First-principles data

Compound; Space group; Case; Theory; Remark; Result
gaseous Mo(iPrCp)H2; -; name: dihydrido(isopropylcyclopentadienyl)molybdenum; ωB97M-V//ωB97X-D3(BJ); a ground state's spin is unsure; "Mo 4d component of the MO hosting the attached electron after geometry relaxation of the anion 70 %; C 2p component of the MO hosting the attached electron after geometry relaxation of the anion 25 %; residual weight of the relaxed anion's extra-electron orbital after projecting out the occupied free-atom shells 4 %; r_rms (added-electron orbital, anion at its optimized geometry) 1.8 Å"
a 2-atom Au cluster on Cu(111); -; lowest form found, unreacted with the surface; PBEsol; the same calculation in r2SCAN+rVV10 missed its lab check; "energy per atom to break the cluster up completely into isolated adatoms on the surface 0.06 eV; detachment energy of one atom to an isolated adatom 0.11 eV; energy per metal atom referenced to the bulk phase of the metal 0.35 eV; energy released per atom on forming the adsorbed cluster from free gas-phase atoms (positive if exothermic) 3.38 eV"
substitutional Cl on the Al site at the Σ7(321)[1̄11] symmetric tilt grain boundary in CsCl-type NiAl; -; with 1.09 solute atoms per square nanometre; PBEsol; not checked against measurements; E_seg at the most stable site vs. the same site type in bulk NiAl (negative if bound) -1.36 eV
S on the Ni site at the (101) twin boundary in MnP-type NiSi; -; with 0.99 solute atoms per square nanometre; PBEsol + Landauer transport; "the same calculation in r2SCAN missed its lab check on pure metals' clean boundaries; a lower structure may exist; may not be converged"; "RA_doped − RA_clean -0.060 fΩ m²; specific resistance 1.54 fΩ m²; mean probability of electron backscattering at the interface 49.4 %; G/A (Landauer) 0.3198 ×10¹⁵ S/m²"
N on O's site in amorphous In-Zn oxide (In:Zn = 1:2); -; at an O site originally bonded to Zn at 1.93 Å, Zn at 2.07 Å, Zn at 2.07 Å, Zn at 2.15 Å, Zn at 2.16 Å; HSE06 (relaxed in HSE06); "a learned potential made the glass; not checked against measurements, and a related check on crystals missed; the RPA puts such levels lower in energy; one site in one model"; (1-/1+) charge transition level below the CBM 0.71 eV
aqueous cleavage of the Si-C bond of SiF-CH2 at a corner of the cage Si4(CH2)6, whose other corners bear H (a cluster model of SiC) by HF2⁻; -; 3 extra explicit H2O, [etchant] = 1 M, associative pathway; PBE0-D3(BJ)/SMD//B3LYP-D4; "this method missed its lab check; the change with temperature is unreliable"; common logarithm of the transition-state theory (TST) rate per bond per second in 1 molar etchant at 80 °C -13.2
α-SiO₂(0001) (quartz) bearing 9.7 geminal Si-OH groups per nm²; -; ordered monolayer of the aminosilane C8H21NSi (O-H* + R-SiMe2(NMe2) → O-SiMe2R* + HNMe2, R = butyl), surface density 3.25 molecules per nm², 2 in each cell; rev-vdW-DF2; "this kind of calculation missed its lab check; such changes were mostly too negative"; ΔΦ (vacuum level shift, no band bending) -1.19 eV
180° domain wall on the (100) plane of Pca2_1 HfO₂; -; with the tetragonal pattern kept and the polar layers shifted by half a cell; r2SCAN+rVV10; "not checked against measurements; the top may be too high, as the path runs back on itself"; E_m of the whole wall for one step, with O retained in its cation tetrahedron 7.7 mJ/m²
gas-phase dissociative electron attachment e⁻ + WF5(OSiMe3) → WF5 + OSiMe3⁻; -; -; PBE0-D3(BJ)//ωB97X-D3(BJ); not checked against measurements; thermodynamic energy threshold E_thr at 0 K 1.90 eV
one absorbed water molecule (undissociated or split into a hydroxyl pair) in an amorphous oxide with cation ratio In:Ga:Zn = 10:1:1; -; mean over sites beside voids, Fermi level at the conduction band minimum, against water vapour; HSE06 (relaxed in HSE06); "a learned potential made the glass; not checked against measurements, and a related check on crystals missed; without dispersion"; "formation energy (charge 0, as two hydroxyls) -1.19 eV; formation energy (charge 0, as a whole molecule) -0.48 eV"
CCCC(a) → CCC(a) + C(a), NiSi₂(111), Si termination; -; -; harmonic transition-state theory on rev-vdW-DF2; "this method missed its lab check on barriers; a much lower path may exist"; log10 k_b (s⁻¹ per site, unit coverages) at 300 °C 4.3
SiGe (F-43m) with Pb on 6.25% of the Si sites (1.5×10²¹ cm⁻³); -; ordered alloy, periodic array of neutral dopants, at the undoped r2SCAN lattice, no spin-orbit coupling; TASK on r2SCAN geometries; not checked against measurements; "computed band gap of the pristine host 1.105 eV; computed occupied–unoccupied gap of the doped cell on the sampled k-grid 0.988 eV"
Si(100) 2×1 with both atoms of every dimer bearing one H; -; "etch step H2O2(g) → H2O (near the surface, with no covalent bond to it) + O (on its neighbour Si and a further Si), with the surface's Si-Si parted (the first reaction of H2O2 near the Si-Si back bond of (*Ge)(*Si)(*SiH)SiH; Ge in place of one of the site's Si neighbours), surface unit cell of 1.18 nm²"; HSE06-D3(BJ)//r2SCAN+rVV10 with a ωB97M-V cluster correction; not checked against measurements; "pre-reaction adsorption energy, negative for a bound state -0.25 eV; reaction energy referenced to the separated reactants -5.04 eV"
amorphous In-Ga-Zn-O (In:Ga:Zn = 3:1:1); -; "In atom (bonded to 5 O; to 6 O without the defect; 2.66 Å from the defect) (the higher in shift of 2 such) at an O vacancy (charge +2; the missing O was bonded to 4 In; nearest metals In at 2.4 Å, Ga at 2.4 Å, In at 2.6 Å, In at 2.7 Å and In at 2.7 Å)"; r2SCAN; "not checked against measurements; a learned potential made the glass; the structure isn't a minimum in HSE06; without the cell's charged background, about 0.2 eV higher per unit of positive charge; with the core hole its sign may differ"; "In 1s binding energy shift without final-state effects, relative to the In average in the defect-free film 0.65 eV; initial-state In 1s core-level binding energy shift relative to the same atom in the defect-free structure 0.41 eV"
aqueous cleavage of the Si-N bond of Si(OH)3-NHSiH3 (a cluster model of silicon nitride) by water (helped by acetic acid); -; 3 extra explicit H2O, [etchant] = 1 M, associative pathway; r2SCAN-D4/SMD//B3LYP-D4; "this method missed its lab check; in ωB97M-V/SMD it lies below a neighboring minimum, so is no barrier from that side"; G_rel of the 2nd TS (H transfer, 25 °C, reference: reactants at infinite separation) 9.8 kJ/mol
gas-phase reaction CrO2H2 → CrO2H + H; -; -; PBE0-D3(BJ); -; "Cr-H bond length to the leaving ligand in the reactant 1.570 Å; summed Wiberg-Mayer bond order to the departing ligand 0.76; compliance-based force constant of the bond that breaks 225 N/m; total Bader charge of the departing ligand in the reactant complex -0.26 e; unrelaxed electronic dissociation energy 219 kJ/mol"
AuCu3-type ScGa₃; -; -; r2SCAN + Boltzmann transport; this method missed its lab check; "electron mean free path at 295 K, ρλ/ρ_ph 7.36 nm; current-weighted mean electron scattering length λ_mfp at 295 K 8.30 nm"
solid Sn(PMe3)2Cl4; -; molecular crystal, space group P21/c, 2 formula units per primitive cell; r2SCAN+rVV10//rev-vdW-DF2; "the same calculation in rev-vdW-DF2 missed its lab check on differences between like compounds; melting and decomposition are ignored; a very soft mode may overstate the entropy and pressure"; "log₁₀(P_sat/Pa) at 25 °C -9.1; log₁₀(P_sat/Pa) at 200 °C 0.6; log₁₀(P_sat/Pa) at 250 °C 2.2; log₁₀(P_sat/Pa) at 300 °C 3.5; sublimation point at 1 Torr 520 K"
the reactant complex of the gas-phase reaction WCl5 + Si(OH)(OSiH3)3 → W(OSi(OSiH3)3)Cl4 + HCl; -; "doublet; second reactant: a molecular model of a lone silanol; surface modeled: silica"; ωB97X-D3(BJ); -; "entropy relative to the separated reactants at 298 K and 1 bar -205.4 J/(mol K); Hirshfeld fragment charge (first reactant) -0.10 e; net unpaired spin population on the atoms from the first reactant 0.98"
W_4 on clean GaN(101̄0); -; before reaction with the surface; r2SCAN+rVV10; "this method missed its lab check; rests on an intact structure that is metastable against reacting with the surface; the flat form isn't level"; energy of the heaped or upright form less the flat-lying form 0.95 eV
gas-phase dissociative ionization e⁻ + Ru(allyl)(CO) → Ru(allyl)⁺ + CO + 2 e⁻; -; -; CCSD(T)//ωB97X-D3(BJ); "not checked against measurements; some of this molecule's thresholds have a large triples correction"; thermodynamic energy threshold E_thr at 0 K 8.71 eV
the reaction cyclo[CH(O)CH2CHCHCHCH]* → cyclo[CCHCH2CH(O)CHCH]* + H* on Ru(10-15); -; -; optB88-vdW//rev-vdW-DF2; the same calculation in rev-vdW-DF2 missed its lab check; activation energy from the adsorbed reactant 0.91 eV
β-gallium oxide; C2/m; diffusion of interstitial titanium, path: the lowest for long-range travel along one line, charge +4; PBEsol; "a rival form or path lies close; not checked against measurements"; "lowest principal value of the elastic dipole difference, saddle point minus orientation-averaged ground state (positive = expansive) -9.7 eV; middle eigenvalue of ΔP = P_saddle − ⟨P_ground state⟩, with ⟨ ⟩ the average over orientations (positive for lattice expansion) -0.6 eV; highest principal value of the activation elastic dipole tensor (saddle point minus orientation-averaged ground state, positive for expansion) 18.8 eV"
gas-phase reaction Ga(acnac) → Ga + acnac; -; acnac: 4-methylamino-3-penten-2-onato; a collision-limit estimate on ωB97M(2)//PBE0-D3(BJ); not checked against measurements; "upper-limit estimate of log10(k_∞ / s⁻¹) at T = 200 °C -27.3; upper-limit estimate of log10(k_∞ / s⁻¹) at T = 300 °C -19.5; upper-limit estimate of log10(k_∞ / s⁻¹) at T = 400 °C -14.1"